First-principles data

Task: estimate the harmonic transition-state theory on RPBE//rev-vdW-DF2 result for the surface reaction CHCHCC_ads → CCHCC_ads + H_ads on RuAl(110), Al/Ru termination.
Answer: log10 k_f(200 °C) in s⁻¹ 5.6, log10 k_f(300 °C) in s⁻¹ 6.9, log10 k_f(400 °C) in s⁻¹ 7.9 and log10 of the reverse rate constant in s⁻¹ at 300 °C, per site at unit coverages 6.6

Q: What does DFT-r2SCAN give for an excess Ru atom in non-crystalline MgAl2O4 (q = 0, cell-to-cell mean) (remark: a learned potential made the glass)?
A: The Ru Bader charge, initial configuration of migration is -0.27 e, the net spin moment at the start of migration is 0.0 μ_B, the closest-atom distance from Ru at the starting site for migration is 2.10 Å and the elastic strain energy of the glass network at the start of migration is 1.67 eV.